DFT results

Formula  Symmetry  System  Functional  Remark  Result
ZrSi2 (zirconium silicide)  #63  F(i), F2 partial pressure of 1 bar, provided no compound precipitates  PBEsol on rescaled r2SCAN geometries  not checked against measurements  log10 of the fluorine solubility (atoms per host atom) at 800 °C -2.4
NbC  Fm-3m  interstitial F, F takes a site of C and pushes that atom out, under 1 bar of F2, if no compound forms  PBEsol on rescaled r2SCAN geometries  not checked against measurements; the defect's cell may have distorted, which slightly raises its energy  log10 of the fluorine solubility (atoms per host atom) at 100 °C -24.9; log10 of the fluorine solubility (atoms per host atom) at 400 °C -15.1; log10 of the fluorine solubility (atoms per host atom) at 800 °C -10.5